compound, space group, system, functional, result, measured
O5SnW, "Amm2, orthorhombic", -, PBEsol, density ρ 6.491 g/cc; average nearest-neighbor distance 1.897 angstrom; unit cell dimension a 3.809 angstrom; unit-cell parameter b 3.793 angstrom; c-axis length 13.55 angstrom; average distance from the Sn site to its 5 nearest neighbors 2.019 angstrom, -
B2 MnZn, Pm-3m, -3.6% biaxial strain in the (001) plane, PBE, density ρ 7.209 g/cc; average nearest-neighbor distance 2.628 angstrom; minimum first-shell distance around Zn 2.628 angstrom; longest Zn bond length in the first coordination shell 2.628 angstrom; strain perpendicular to the (001) plane 7.696 %, -
Ca3O7PTa, "I4mm, tetragonal", -, PBE+D3(BJ), density ρ 4.637 g/cc; average nearest-neighbor distance 2.006 angstrom; unit cell dimension a 3.907 angstrom; c-axis length 20.84 angstrom; average distance from the P site to its 4 nearest neighbors 1.883 angstrom, -
cubic AlLaO3, Pm-3m, -, r2SCAN, density ρ 6.539 g/cc; average nearest-neighbor distance 2.050 angstrom; unit cell dimension a 3.787 angstrom; average distance from the La site to its 12 nearest neighbors 2.678 angstrom, "a = 3.818 Å (ideal cubic perovskite); AlLaO3 (rhombohedral perovskite, R-3c): density = 6.51 g/cm³"
ordered W0.25Mo0.75Se2, "Pm, monoclinic", -, PBE+D3(BJ), density ρ 7.595 g/cc; average nearest-neighbor distance 2.537 angstrom; unit cell dimension a 5.917 angstrom; unit-cell parameter b 3.272 angstrom; c-axis length 12.50 angstrom; lattice parameter β (conventional cell) 94.87 degrees, -
ordered MgS0.75Te0.25, "P3m1, trigonal", -, PBEsol, density ρ 2.677 g/cc; average nearest-neighbor distance 2.481 angstrom; unit cell dimension a 4.139 angstrom; c-axis length 13.42 angstrom; average distance from the Mg site to its 4 nearest neighbors 2.536 angstrom, -
FeRu2V, "Fm-3m, cubic", -, PBEsol, density ρ 9.945 g/cc; average nearest-neighbor distance 2.559 angstrom; unit cell dimension a 5.909 angstrom; average distance from the V site to its 8 nearest neighbors 2.559 angstrom, -
Br2IK3, "P-3m1, trigonal", -, PBE, density ρ 2.766 g/cc; average nearest-neighbor distance 3.407 angstrom; unit cell dimension a 4.849 angstrom; c-axis length 11.91 angstrom; average distance from the K site to its 6 nearest neighbors 3.433 angstrom, -